Simulation summary

| Crystal | Case | Functional | Remark | Result |
|---|---|---|---|---|
| interstitial H in amorphous Sn-Zn oxide (Sn:Zn = 1:2) | 154-atom sample no. 5 | HISS + transition-state theory with r2SCAN prefactors | a learned potential made the glass; the activation energy is too high, to judge by measurements on In-Ga-Zn oxides | log10 of the defect diffusion coefficient in cm²/s at 100 °C, with the Fermi level at the CBM and trapping at charge -1 -22.7; log10 of the defect diffusion coefficient in cm²/s at 200 °C, with the Fermi level at the CBM and trapping at charge -1 -18.1; log10 of the defect diffusion coefficient in cm²/s at 300 °C, with the Fermi level at the CBM and trapping at charge -1 -15.1; log10 of the defect diffusion coefficient in cm²/s at 400 °C, with the Fermi level at the CBM and trapping at charge -1 -13.0 |
| an O vacancy in amorphous Ga-Zn oxide (Ga:Zn = 5:1) | 174-atom sample no. 5 | HISS + transition-state theory with r2SCAN prefactors | a learned potential made the glass; not checked against measurements; corrected for the glass's own relaxation | log10 of the defect diffusion coefficient in cm²/s at 100 °C, with the Fermi level at the CBM and trapping at charge 0 -39.6; log10 of the defect diffusion coefficient in cm²/s at 200 °C, with the Fermi level at the CBM and trapping at charge 0 -31.3; log10 of the defect diffusion coefficient in cm²/s at 300 °C, with the Fermi level at the CBM and trapping at charge 0 -25.9; log10 of the defect diffusion coefficient in cm²/s at 400 °C, with the Fermi level at the CBM and trapping at charge 0 -22.1 |
| interstitial H in amorphous In-Ga-Zn oxide (In:Ga:Zn = 1:1:4) | 156-atom sample no. 4 | HSE06 (relaxed in HSE06) + transition-state theory with r2SCAN prefactors | a learned potential made the glass; the activation energy is too high, to judge by measurements | log10 of the defect diffusion coefficient in cm²/s at 100 °C, with the Fermi level at the CBM and trapping at charge -1 -14.7; log10 of the defect diffusion coefficient in cm²/s at 200 °C, with the Fermi level at the CBM and trapping at charge -1 -12.0; log10 of the defect diffusion coefficient in cm²/s at 300 °C, with the Fermi level at the CBM and trapping at charge -1 -10.3; log10 of the defect diffusion coefficient in cm²/s at 400 °C, with the Fermi level at the CBM and trapping at charge -1 -9.0 |
| oxygen vacancy in amorphous indium–gallium–zinc oxide (In:Ga:Zn atomic ratio 5:1:6) | N = 162 atoms, sample 2 | HISS + transition-state theory with r2SCAN prefactors | a learned potential made the glass; not checked against measurements; corrected for the glass's own relaxation | log10 of the defect diffusion coefficient in cm²/s at 200 °C, with the Fermi level at the CBM and trapping at charge 0 -16.1; log10 of the defect diffusion coefficient in cm²/s at 300 °C, with the Fermi level at the CBM and trapping at charge 0 -13.5 |
| H interstitial in amorphous InGaZnO<sub>4</sub> (cooling rate 270 K/ps) | N = 168 atoms, sample 8 | DD-PBE0 + transition-state theory with r2SCAN prefactors | a learned potential made the glass; the activation energy is too high, to judge by measurements | lg(D / cm² s⁻¹) at 100 °C for q = +1 -15.9; lg(D / cm² s⁻¹) at 200 °C for q = +1 -12.9; lg(D / cm² s⁻¹) at 300 °C for q = +1 -10.9 |
| interstitial H in amorphous In-Sn-O with an In/Sn atomic ratio of 5/1 | N = 155 atoms, sample 4 | r2SCAN + transition-state theory | a learned potential made the glass; the activation energy is too high, to judge by measurements on In-Ga-Zn oxides | lg(D / cm² s⁻¹) at 100 °C for q = +1 -21.2; lg(D / cm² s⁻¹) at 200 °C for q = +1 -17.0; lg(D / cm² s⁻¹) at 300 °C for q = +1 -14.3; lg(D / cm² s⁻¹) at 400 °C for q = +1 -12.4 |
| interstitial H in amorphous In2O3 (in cells of 150 atoms) | N = 150 atoms, sample 6 | r2SCAN + transition-state theory | a learned potential made the glass; the activation energy is too high, to judge by measurements on In-Ga-Zn oxides | lg(D / cm² s⁻¹) at 100 °C for q = +1 -20.3; lg(D / cm² s⁻¹) at 200 °C for q = +1 -16.2; lg(D / cm² s⁻¹) at 300 °C for q = +1 -13.5; lg(D / cm² s⁻¹) at 400 °C for q = +1 -11.6 |
| interstitial H in amorphous In-Ga-O with an In/Ga atomic ratio of 1/5 | N = 180 atoms, sample 3 | HSE06 + transition-state theory with r2SCAN prefactors | a learned potential made the glass; the activation energy is too high, to judge by measurements | lg(D / cm² s⁻¹) at 100 °C for q = +1 -21.9; lg(D / cm² s⁻¹) at 200 °C for q = +1 -17.5 |
| oxygen vacancy in amorphous indium–gallium–zinc oxide (In:Ga:Zn atomic ratio 1:2:1) | N = 171 atoms, sample 8 | r2SCAN + transition-state theory | a learned potential made the glass; not checked against measurements; corrected for the glass's own relaxation | log10 of the defect diffusion coefficient in cm²/s at 100 °C, with the Fermi level at the CBM and trapping at charge 0 -20.8; log10 of the defect diffusion coefficient in cm²/s at 200 °C, with the Fermi level at the CBM and trapping at charge 0 -16.7; log10 of the defect diffusion coefficient in cm²/s at 300 °C, with the Fermi level at the CBM and trapping at charge 0 -14.0; log10 of the defect diffusion coefficient in cm²/s at 400 °C, with the Fermi level at the CBM and trapping at charge 0 -12.1 |
| interstitial H in amorphous In-W-Zn oxide (In:W:Zn = 3:1:2) | mean over samples | HSE06 + transition-state theory with r2SCAN prefactors | a learned potential made the glass; the activation energy is too high, to judge by measurements on In-Ga-Zn oxides | lg(D / cm² s⁻¹) at 100 °C for q = +1 -17.7; lg(D / cm² s⁻¹) at 200 °C for q = +1 -14.3; lg(D / cm² s⁻¹) at 300 °C for q = +1 -12.1; lg(D / cm² s⁻¹) at 400 °C for q = +1 -10.6 |
| oxygen vacancy in amorphous indium–gallium–zinc oxide (In:Ga:Zn atomic ratio 3:1:2) | N = 168 atoms, sample 4 | r2SCAN + transition-state theory | a learned potential made the glass; not checked against measurements; corrected for the glass's own relaxation | lg(D / cm² s⁻¹) at 100 °C for q = +2 -20.9 |
| interstitial H in a non-crystalline In-Hf-Zn mixed oxide (In:Hf:Zn = 3:1:2 by moles of metal) | averaged across samples | HSE06 + transition-state theory with r2SCAN prefactors | a learned potential made the glass; the activation energy is too high, to judge by measurements on In-Ga-Zn oxides | lg(D / cm² s⁻¹) at 100 °C for q = +1 -18.7; lg(D / cm² s⁻¹) at 200 °C for q = +1 -15.0; lg(D / cm² s⁻¹) at 300 °C for q = +1 -12.7; lg(D / cm² s⁻¹) at 400 °C for q = +1 -11.1 |
| an O vacancy in amorphous In-Zn oxide (In:Zn = 1:3) | mean over samples | HSE06 + transition-state theory with r2SCAN prefactors | a learned potential made the glass; not checked against measurements | log10 of the defect diffusion coefficient in cm²/s at 100 °C, with the Fermi level at the CBM and trapping at charge 0 -19.5; log10 of the defect diffusion coefficient in cm²/s at 200 °C, with the Fermi level at the CBM and trapping at charge 0 -15.6; log10 of the defect diffusion coefficient in cm²/s at 300 °C, with the Fermi level at the CBM and trapping at charge 0 -13.1; log10 of the defect diffusion coefficient in cm²/s at 400 °C, with the Fermi level at the CBM and trapping at charge 0 -11.4 |
| an O vacancy in amorphous In-Ga-Zn oxide (In:Ga:Zn = 10:1:1) | mean over samples | HSE06 (relaxed in HSE06) + transition-state theory with r2SCAN prefactors | a learned potential made the glass; not checked against measurements | log10 of the defect diffusion coefficient in cm²/s at 100 °C, with the Fermi level at the CBM and trapping at charge 0 -19.9; log10 of the defect diffusion coefficient in cm²/s at 200 °C, with the Fermi level at the CBM and trapping at charge 0 -16.0; log10 of the defect diffusion coefficient in cm²/s at 300 °C, with the Fermi level at the CBM and trapping at charge 0 -13.6; log10 of the defect diffusion coefficient in cm²/s at 400 °C, with the Fermi level at the CBM and trapping at charge 0 -11.8 |
| interstitial H in amorphous In-Mg-O with an In/Mg atomic ratio of 5/1 | averaged across samples | DD-PBE0 + transition-state theory with r2SCAN prefactors | a learned potential made the glass; the activation energy is too high, to judge by measurements on In-Ga-Zn oxides | log10 of the defect diffusion coefficient in cm²/s at 100 °C, with the Fermi level at the CBM and trapping at charge -1 -18.2; log10 of the defect diffusion coefficient in cm²/s at 200 °C, with the Fermi level at the CBM and trapping at charge -1 -14.7; log10 of the defect diffusion coefficient in cm²/s at 300 °C, with the Fermi level at the CBM and trapping at charge -1 -12.5; log10 of the defect diffusion coefficient in cm²/s at 400 °C, with the Fermi level at the CBM and trapping at charge -1 -10.9 |
| H_i in a-SnO<sub>2</sub> | averaged across samples | HSE06 (relaxed in HSE06) + transition-state theory with r2SCAN prefactors | a learned potential made the glass; the activation energy is too high, to judge by measurements on In-Ga-Zn oxides | lg(D / cm² s⁻¹) at 100 °C for q = +1 -18.7; lg(D / cm² s⁻¹) at 200 °C for q = +1 -15.1; lg(D / cm² s⁻¹) at 300 °C for q = +1 -12.7; lg(D / cm² s⁻¹) at 400 °C for q = +1 -11.1 |
| interstitial H in a non-crystalline In-Sn-Zn mixed oxide (In:Sn:Zn = 3:1:2 by moles of metal) | N = 145 atoms, sample 5 | HSE06 + transition-state theory with r2SCAN prefactors | a learned potential made the glass; the activation energy is too high, to judge by measurements on In-Ga-Zn oxides | lg(D / cm² s⁻¹) at 100 °C for q = +1 -17.7; lg(D / cm² s⁻¹) at 200 °C for q = +1 -14.5; lg(D / cm² s⁻¹) at 300 °C for q = +1 -12.5; lg(D / cm² s⁻¹) at 400 °C for q = +1 -11.1 |
| V_O in a-In-Zn-O (In:Zn = 1:2) | averaged across samples | HSE06 (relaxed in HSE06) + transition-state theory with r2SCAN prefactors | a learned potential made the glass; not checked against measurements | lg(D / cm² s⁻¹) at 100 °C for q = +2 -17.9 |
| interstitial H in amorphous In-Ge-O with an In/Ge atomic ratio of 5/1 | N = 155 atoms, sample 4 | HSE06 (relaxed in HSE06) + transition-state theory with r2SCAN prefactors | a learned potential made the glass; the activation energy is too high, to judge by measurements on In-Ga-Zn oxides | lg(D / cm² s⁻¹) at 100 °C for q = +1 -17.4; lg(D / cm² s⁻¹) at 200 °C for q = +1 -14.1; lg(D / cm² s⁻¹) at 300 °C for q = +1 -12.0; lg(D / cm² s⁻¹) at 400 °C for q = +1 -10.5 |
| interstitial H in amorphous In-Ga oxide (In:Ga = 1:1) | 180-atom sample no. 7 | HSE06 (relaxed in HSE06) + transition-state theory with r2SCAN prefactors | a learned potential made the glass; the activation energy is too high, to judge by measurements | lg(D / cm² s⁻¹) at 100 °C for q = +1 -22.5; lg(D / cm² s⁻¹) at 200 °C for q = +1 -17.9 |
| interstitial H in amorphous In-Si-O with an In/Si atomic ratio of 5/1 | N = 155 atoms, sample 6 | HSE06 (relaxed in HSE06) + transition-state theory with r2SCAN prefactors | a learned potential made the glass; the activation energy is too high, to judge by measurements on In-Ga-Zn oxides | lg(D / cm² s⁻¹) at 100 °C for q = +1 -22.7; lg(D / cm² s⁻¹) at 200 °C for q = +1 -18.2; lg(D / cm² s⁻¹) at 300 °C for q = +1 -15.3; lg(D / cm² s⁻¹) at 400 °C for q = +1 -13.2 |
| interstitial H in a non-crystalline In-Ga-Zn mixed oxide (In:Ga:Zn = 1:3:6 by moles of metal) | N = 154 atoms, sample 7 | HSE06 (relaxed in HSE06) + transition-state theory with r2SCAN prefactors | a learned potential made the glass; the activation energy is too high, to judge by measurements | lg(D / cm² s⁻¹) at 100 °C for q = +1 -15.7; lg(D / cm² s⁻¹) at 200 °C for q = +1 -12.6; lg(D / cm² s⁻¹) at 300 °C for q = +1 -10.6; lg(D / cm² s⁻¹) at 400 °C for q = +1 -9.3 |